DFT results

## RbTl4I5 (Immm)
r²SCAN+rVV10 results
DOS-weighted average of E − E_VBM over occupied I 5p states: -1.54 eV